Task: estimate the ωB97M-V/C-PCM//B3LYP-D4 result for the Si-O bond hydrolysis of Si(OH)$_3$-OH with NH$_3$ assistance in aqueous medium (3 further explicit waters, etchant at 1 mol/L, associative path) (remark: this method missed its lab check).
Answer: relative Gibbs energy of the pre-reactive complex (25 °C, separated reactants as zero) 27.2 kJ/mol, ΔG$_{TS1}$ relative to the sum of the isolated reactants (Si–O bond making, T = 25 °C) 60.3 kJ/mol, Gibbs free energy of the first intermediate (adduct) relative to the separated reactants at 25 °C 55.1 kJ/mol, free energy of intermediate 2 (an adduct) with respect to the isolated reactants at 25 °C 47.8 kJ/mol, ΔG(separated reactants → adduct IM3) at 25 °C 55.6 kJ/mol and Gibbs free energy of the fourth transition state (Si-O bond cleavage) relative to the separated reactants at 25 °C 58.5 kJ/mol

Q: What does HSE06 on r2SCAN+rVV10 geometries give for Be/Ti co-doped rocksalt GaN with 16.7% Be and 16.7% Ti on the cation sites (stress-free, one quasi-random Ga32Be8Ti8N48 cell) (remark: the same calculation in r2SCAN+rVV10 missed its lab check)?
A: The energy above the wurtzite phase is 656.6 meV per formula unit.